{"formula": "orthorhombic CaZnHf2N4", "sg": "Cmcm, #63", "xc": "r2SCAN", "stiffness coefficient c11 [GPa]": 419, "stiffness coefficient c12 [GPa]": 70.2, "stiffness coefficient c13 [GPa]": 75.1, "stiffness coefficient c22 [GPa]": 351, "stiffness coefficient c23 [GPa]": 84.5, "stiffness coefficient c33 [GPa]": 319}
{"formula": "monoclinic Zn2(BO3)(OH)", "sg": "P2_1, #4", "xc": "r2SCAN", "stiffness coefficient c46 [GPa]": 24.9}
{"formula": "monoclinic Ba2Si3O8", "sg": "P2_1/c, #14", "xc": "r2SCAN", "stiffness coefficient c46 [GPa]": -1.0}
{"formula": "CsMn4Cl9", "sg": "I41/a", "xc": "r2SCAN+U+rVV10", "stiffness coefficient c16 [GPa]": -1.8}
{"formula": "MnNb4O12", "sg": "P1", "xc": "r2SCAN+U", "stiffness coefficient c11 [GPa]": 165, "stiffness coefficient c12 [GPa]": 63.5, "stiffness coefficient c13 [GPa]": 25.9, "stiffness coefficient c22 [GPa]": 194, "stiffness coefficient c23 [GPa]": 52.5, "stiffness coefficient c33 [GPa]": 187}
{"formula": "monoclinic Mn3FeAs4", "sg": "P2/m, #10", "xc": "r2SCAN", "stiffness coefficient c11 [GPa]": 130, "stiffness coefficient c12 [GPa]": 53.2, "stiffness coefficient c13 [GPa]": 47.8, "stiffness coefficient c22 [GPa]": 135, "stiffness coefficient c23 [GPa]": 67.8, "stiffness coefficient c33 [GPa]": 135}
{"formula": "triclinic Hg2P2O7·2H2O", "sg": "P-1, #2", "xc": "r2SCAN", "stiffness coefficient c44 [GPa]": 22.3, "stiffness coefficient c55 [GPa]": 20.2, "stiffness coefficient c66 [GPa]": 24.5, "stiffness coefficient c14 [GPa]": 5.6, "stiffness coefficient c15 [GPa]": -2.2, "stiffness coefficient c16 [GPa]": 1.2}
{"formula": "orthorhombic CaAl2S4", "sg": "Cccm, #66", "xc": "r2SCAN", "stiffness coefficient c11 [GPa]": 146, "stiffness coefficient c12 [GPa]": 21.5, "stiffness coefficient c13 [GPa]": 22.4, "stiffness coefficient c22 [GPa]": 68.9, "stiffness coefficient c23 [GPa]": 21.1, "stiffness coefficient c33 [GPa]": 74.3}
{"formula": "hexagonal NbZn2", "sg": "P6_3/mmc, #194", "xc": "r2SCAN", "stiffness coefficient c11 [GPa]": 281, "stiffness coefficient c12 [GPa]": 84.0, "stiffness coefficient c13 [GPa]": 95.0, "stiffness coefficient c33 [GPa]": 282, "stiffness coefficient c44 [GPa]": 86.4}
{"formula": "tetragonal Zr2Pd2CuAgIn2", "sg": "P-4m2, #115", "xc": "r2SCAN", "stiffness coefficient c11 [GPa]": 211, "stiffness coefficient c12 [GPa]": 71.1, "stiffness coefficient c13 [GPa]": 128, "stiffness coefficient c33 [GPa]": 154, "stiffness coefficient c44 [GPa]": 71.6, "stiffness coefficient c66 [GPa]": 16.0}
{"formula": "Ba3Cu2Au4", "sg": "C2/m", "xc": "r2SCAN", "stiffness coefficient c46 [GPa]": 2.4}
{"formula": "C9H6O", "sg": "P212121", "xc": "r2SCAN+rVV10", "stiffness coefficient c11 [GPa]": 14.7, "stiffness coefficient c12 [GPa]": 6.9, "stiffness coefficient c13 [GPa]": 4.6, "stiffness coefficient c22 [GPa]": 18.1, "stiffness coefficient c23 [GPa]": 6.7, "stiffness coefficient c33 [GPa]": 67.5}
{"formula": "Sr2Ir5Si4", "sg": "Fmmm", "xc": "r2SCAN", "stiffness coefficient c44 [GPa]": 72.8, "stiffness coefficient c55 [GPa]": 104, "stiffness coefficient c66 [GPa]": 54.3}
{"formula": "triclinic Ti2ON2", "sg": "P1, #1", "xc": "r2SCAN", "stiffness coefficient c11 [GPa]": 386, "stiffness coefficient c12 [GPa]": 161, "stiffness coefficient c13 [GPa]": 160, "stiffness coefficient c22 [GPa]": 381, "stiffness coefficient c23 [GPa]": 150, "stiffness coefficient c33 [GPa]": 373}
{"formula": "orthorhombic La6AlGe2", "sg": "Immm, #71", "xc": "r2SCAN", "stiffness coefficient c11 [GPa]": 71.5, "stiffness coefficient c12 [GPa]": 23.8, "stiffness coefficient c13 [GPa]": 25.6, "stiffness coefficient c22 [GPa]": 70.1, "stiffness coefficient c23 [GPa]": 27.1, "stiffness coefficient c33 [GPa]": 74.4}
{"formula": "monoclinic Fe3TeO8", "sg": "P2, #3", "xc": "r2SCAN+U", "stiffness coefficient c11 [GPa]": 272, "stiffness coefficient c12 [GPa]": 151, "stiffness coefficient c13 [GPa]": 139, "stiffness coefficient c22 [GPa]": 299, "stiffness coefficient c23 [GPa]": 112, "stiffness coefficient c33 [GPa]": 351}